First-principles data

r2SCANh gives Pb2ZrTiO6 in P4mm a volume of 13.7 A^3/atom.
r2SCAN predicts that KBiHfS₄ in Pmm2 has a magnetization M of 0.00 Bohr magnetons per atom.
HSE06 gives RbMnF₅ in P4/mmm a HSE06 band gap reduction on ferromagnetic spin alignment of 0.88 eV and a HSE06 band gap in the ferromagnetic state of 2.93 eV.
r2SCAN+U predicts that LiCoAsO4 in Imma has a ρ of 4.92 g/cm^3.
r2SCAN predicts that K₂PtP₂ in Cmcm has a ρ of 4.21 g/cm^3, an E_compound − E_competing phases of 20 meV/atom and a cohesive energy (E_coh) of 3.49 eV/atom.
PBE gives ThPt₄Ge₁₂ in Im3̄ a magnetization M of 0.00 Bohr magnetons per atom.
PBE gives FeCo in P63/mmc a site magnetic moment (max.) of 2.48 μ_B, a μ_0M_s of 2.10 T, a spin polarization ratio at the Fermi energy (absolute value) of 73 % and a lowest energy among non-FM spin configurations, referenced to FM of 49 meV per magnetic atom. As measured, FeCo (Pm-3m) has an ordered moment of 2.9 μB (for Fe). As measured, FeCo (phase not stated) has a saturation magnetisation of 2.4 T (298 K).
r2SCAN gives Mg₈PdPb₄ in Pm3̄m a volume of 24.6 A^3/atom.
PBE predicts that Cs₃CrO₄F in I4/mcm has a ρ of 4.24 g/cm^3, an E_compound − E_competing phases of 1 meV/atom and a cohesive energy (E_coh) of 4.40 eV/atom.
HSE06 gives MoSCl in P-1 a theoretical electronic band gap of 1.28 eV.
r2SCAN gives BaMn₂SbO₆ in P1 a ρ of 6.14 g/cm^3, an E_compound − E_competing phases of 147 meV/atom and a cohesive energy (E_coh) of 4.86 eV/atom.
r2SCAN+U gives CsV2F6 in P63/mmc a ρ of 3.86 g/cm^3.
r2SCAN predicts that YCuSi in P6₃/mmc has a heat of formation of -0.74 eV/atom.
r2SCAN predicts that PtRh₂O₄ in Pmmn has a magnetization M of 0.00 Bohr magnetons per atom.
r2SCAN gives ThTl₂In in P4/mmm a theoretical electronic band gap of 0.00 eV.
r2SCAN gives BaCrRuH₇ in P4₂/mmc a volume of 11.2 A^3/atom.
r2SCAN gives ScTa3N3 in P63mc (no spin) a volume of 11.9 A^3/atom.
r2SCAN+U gives Mg5Co2O7 in C2/m a site magnetic moment (max.) of 2.61 μ_B and a lowest energy among non-FM spin configurations, referenced to FM of -16 meV per magnetic atom.
r2SCAN+U gives Na₃CrO₄ in I4̄2m a ρ of 2.64 g/cm^3.
r2SCAN+U gives Mn₂FeAsO₆ in R3 a magnetization M of 0.50 Bohr magnetons per atom.
r2SCAN gives Zr2Fe3Si4 in Cmce a ρ of 6.19 g/cm^3, an E_compound − E_competing phases of 37 meV/atom, a cohesive energy (E_coh) of 5.45 eV/atom and a N(EF) of 0.50 per eV per atom.
HSEsol predicts that Cs₂LiTlF₆ in Fm3̄m has a theoretical minimum direct band gap of 5.62 eV, a theoretical band-gap energy (incl. SOC) of 5.59 eV, a ρ of 5.98 g/cm^3 and an E_compound − E_competing phases of 24 meV/atom.
r2SCAN predicts that uranium sesquioxide (U₂O₃) in P3̄m1 has a magnetization M of 0.00 Bohr magnetons per atom.
HSEsol gives chalcopyrite lithium indium diselenide a magnetization M of 0.00 Bohr magnetons per atom.
r2SCAN+rVV10 gives PrPdSb₂ in P4/nmm a ρ of 8.16 g/cm^3, an E_compound − E_competing phases of 2 meV/atom and a N(EF) of 0.62 per eV per atom.
r2SCAN+rVV10 predicts that Zr2I3Br in Cm has a volume of 30.7 A^3/atom.
r2SCAN predicts that Rb₂La₄O₇ in R3m has a magnetization M of 0.00 Bohr magnetons per atom.
r2SCAN gives Zr₂CoGe₂ in C2/m a ρ of 7.60 g/cm^3 and a cohesive energy (E_coh) of 5.53 eV/atom.
PBEsol+DMFT at 600 K with a fixed double counting, paramagnetic predicts that Co2NbSn in Fm-3m has a DMFT gap in the paramagnetic phase of 0.0 eV, a mass enhancement m*/m from DFT+DMFT of 1.9, a DMFT Sommerfeld coefficient Cel/T per formula unit of 31.3 mJ/(mol K²), a largest single-axis instantaneous local moment from dynamical mean-field theory of 1.70 μ_B and a largest long-lived local moment along one axis in paramagnetic DMFT of 0.6 μ_B.
rev-vdW-DF2 gives AsOCl3 in P21/m a theoretical minimum direct band gap of 2.66 eV.
r2SCAN gives LiHf₂Al₃ in R3̄m a shear modulus of elasticity of 85.9 GPa and a Young modulus of 204 GPa.
DD-r2SCANH with spin-orbit coupling gives Cs₂NiSe₄ in C2/m a theoretical electronic band gap of 1.63 eV.